## amorphous InGaZnO4 generated with a cooling rate of 3 K/ps, metal atom (of those within 4 Å) whose 1s level changes most at an O vacancy (charge +2)
r2SCAN ΔSCF results
remark: not checked against measurements; a learned potential made the glass; some sites aren't minima in HSE06; some sites include a lasting rearrangement of the glass
Ga 2p XPS BE shift variability between sites where the probed atom is Ga (1 SD, n = 6): 0.54 eV